DFT results

At the r2SCAN with HSE06 band edges level, interstitial W in cubic La2O3 (Ia-3) (remark: a lower state may be missing; spin-orbit coupling matters here, and is left out; less sure for a partly filled d or f shell; r2SCAN misplaces the host's 4f levels; an unsure finite-size correction; the host's gap may be too narrow) shows a (+6/+5) level relative to the valence band maximum of 1.93 eV and a (+6/+5) level's depth below the conduction band minimum of 3.00 eV.

According to ωB97M-V/C-PCM//B3LYP-D4, aqueous H2F3⁻ scission of the Si-O bond of Si(OH)2-O within the cyclic cluster Si(OH)2O(SiH2O)4, a SiO2 model (3 added explicit waters, c(etchant) = 1 mol/L, along the associative path) (remark: this method missed its lab check) has a Gibbs free energy of the reactant complex relative to the separated reactants at 25 °C of 11.3 kJ mol⁻¹, a relative Gibbs energy of TS1 (Si-F bond forming and H transfer, 25 °C, separated reactants taken as zero) of 41.9 kJ mol⁻¹, a G(adduct intermediate) − G(separated reactants) at 25 °C of 28.2 kJ mol⁻¹, a Gibbs free energy ΔG at 25 °C of the second transition state, involving cleavage of the Si–O bond and 2 hydrogen transfers, referenced to infinitely separated reactants of 44.0 kJ mol⁻¹ and a ΔG(separated reactants → product complex) at 25 °C of 3.3 kJ mol⁻¹.

According to rev-vdW-DF2, the reaction Al(EtCp)Cl* → Al(EtCp)* + Cl* on Al-terminated Ni2Al3(10-11) (remark: this method puts whole depositions too far uphill) has a reaction energy E_rxn, non-interacting separate adsorbates of -0.25 eV.

At the HSE06 on r2SCAN geometries level, an O atom (bonded to 3 Ga; 3.55 Å from the defect) at an O vacancy holding one H (charge +1; as H on metal; the missing O was bonded to 2 Ga and 1 Zn; nearest metals Ga at 1.7 Å, Ga at 2.2 Å, Zn at 2.7 Å, Ga at 2.9 Å and Ga at 3.5 Å) in a-In–Ga–Zn–O with cation ratio In:Ga:Zn = 1:4:1 (remark: such values missed their lab check; a learned potential made the glass) shows a C_Q(¹⁷O) of 6.11 MHz.

According to DD-r2SCAN, a complex of a S atom occupying a N lattice site and a F atom occupying a N lattice site in wurtzite gallium mononitride (No. 186) (net spin moment: 1 μB for charge +2, 0 μB for charge +1) (remark: one charge is never the lowest (negative U); the pair isn't bound at some charges) has a (+2/+1) level relative to the valence band maximum of 1.81 eV and a (+2/+1) level's depth below the conduction band minimum of 1.88 eV.

According to r2SCAN on HSE06 geometries, a complex of an Y atom occupying a Hf lattice site and an Al atom occupying a Si lattice site in HfSiO4 (hafnium(IV) silicate) (No. 141) (charge -1, spin 1/2, about Cs symmetry, nucleus: Hf with 8 O at 2.09 to 2.26 Å, 2.26 Å from the atom with the most spin) (remark: the isotropic part lacks core polarization) has a ¹⁷⁷Hf isotropic hyperfine parameter a_iso of -12.7 MHz and an axial part (A∥ − A_iso)/2 of the ¹⁷⁷Hf hyperfine tensor of -0.58 MHz.

According to LAK on r2SCAN geometries, a Zn atom (bonded to 4 O at 1.97 to 2.12 Å) in amorphous In-Zn mixed oxide with a molar In-to-Zn ratio of 2:1 (defect-free, melt-quenched sample 8) (remark: such values missed their lab check; a learned potential made the glass) has a QCC C_Q for Zn-67 of 10.7 MHz.

At the r2SCAN with half a core hole level, an O atom (neighbours Ga at 1.84 Å (which has 4 O), Zn at 2.04 Å (3 O), Zn at 2.06 Å (4 O), Zn at 2.10 Å (5 O); 2.65 Å from the defect) at an O vacancy (charge 0; the missing O was bonded to 1 Ga and 2 Zn; nearest metals Ga at 1.5 Å, Zn at 1.6 Å, Zn at 2.5 Å, Ga at 3.2 Å and Ga at 3.5 Å) in amorphous Ga-Zn mixed oxide with a molar Ga-to-Zn ratio of 5:1 (remark: such values missed their lab check; a learned potential made the glass) shows an O K-edge NEXAFS onset shift referenced to the same atom without the defect of 0.03 eV and a shift of the intensity-weighted mean energy of the O K-edge absorption vs. the same atom with the defect absent of -0.13 eV.

At the ωB97X-D3(BJ) level, the protolytic elimination of HF from RhF6 + CH3OH to form Rh(CH3O)F5 in the gas phase (remark: spin-contaminated; a ground state's spin is unsure) shows a length of the newly formed Rh–O bond in the first product of 2.04 angstrom, a MBO of the newly formed Rh–O bond in product 1 of 0.51 and a Hirshfeld charge q(Rh) in the first product of 0.89 e.

According to r2SCAN on r2SCAN+rVV10 geometries, an Al atom (bonded to 3 Cl, and to N of the surface) of intact adsorbed AlCl3 on TiN(111), with a full layer of NH in the places of the next N (coverage 1.08 per nm²) (remark: an idealized termination; a bond of the surface opens) has a ground-state q_Bader(Al) of 2.39 e, a final-state partial charge on Al from Bader analysis, including the charge of the core hole of 2.53 e and a Bader electron gain ΔN of the adsorbate in response to core ionization (overestimates the transferred charge) of 0.49.

According to optB88-vdW on rev-vdW-DF2 geometries, an ordered monolayer of the carboxylic acid C7HF5O2 (R-COOH → RCOO* + ½ H2, R = pentafluorophenyl) on pristine W(110) (2.83 molecules/nm², 1 per cell) (remark: not checked against measurements; a carboxylate has bent over, and binds through its carbon too) has a ΔE_rxn per molecule (vs uncoated surface + gas, negative if favourable) of -2.72 eV.

At the rev-vdW-DF2 level, the band of the in-plane vibration of H bonded to three Rh (mixed with the up-and-down vibration of H bonded to three Rh; the higher in wavenumber of 2 such; one mode per cell) at the reacting site after the step SiH2Cl* → SiH2* + Cl* (earlier: SiH2Cl2 dissociates at its bond to Cl) on bare Rh(111) surface (1.0 nm² surface cell) (remark: such values missed their lab check in r2SCAN+rVV10; the product may have lower forms) shows a ν̃_harm of 698 1/cm.

According to r2SCAN+rVV10, Y,W:Hf0.5Zr0.5O2, orthorhombic Pbcn, 6.25% Y + 3.12% W on cation sites (σ = 0, single SQS configuration, Zr15Hf14Y2WO64) has an Y effective coordination number of 5.9, a mean bond length around Y of 2.226 angstrom, a Hf effective coordination number of 5.7, a mean bond length around Hf of 2.077 angstrom, a Zr effective coordination number of 5.7 and a mean bond length around Zr of 2.095 angstrom.

According to PBE0-D3(BJ)//ωB97X-D3(BJ), dissociative electron attachment to Pd(OH)(hexafluoroacetylacetonate) in the gas phase, giving Pd(OH) + the hexafluoroacetylacetonate anion (hfac: hexafluoroacetylacetonato) (remark: not checked against measurements) has a thermochemical threshold at 0 K of -0.97 eV.

According to LDA, GaN in the flat-layer P6_3/mmc-type hexagonal structure (planarity imposed), with Mg on 6.25% and Mo on 2.08% of cation sites (σ = 0, single SQS configuration, Ga44Mg3MoN48) (remark: not checked against measurements) has a ΔE vs. wurtzite (B4) of 405.1 meV per formula unit.

At the r2SCAN+rVV10 level, the band of the scissor of SiH2 bonded to two Si (one mode per cell) at the reacting site after the step Si2H6(g) → Si2H5* + H* (at the two atoms of one dimer (bare Si and bare Si)) on Si(001)-(2×1) slab with the remaining surface sites passivated by hydrogen (2.4 nm² surface cell) (remark: not checked against measurements; the product may have lower forms) shows an IIR per cell (E ⊥ surface) of 11 km/mol.